Crystal & Symmetry & Case & Functional & Result \\
\hline
cubic barium titanate & Pm-3m & ε$_{biax}$ = -1.2% in the (111) plane & PBE+U & strain energy 4.640 meV/atom; avg. in-plane stress (+ = tension) -4.492 GPa \\
ReMo$_{3}$S$_{5}$Se$_{3}$ & Cm & - & PBE+D3(BJ) & cell volume per atom 18.0 Å3/atom \\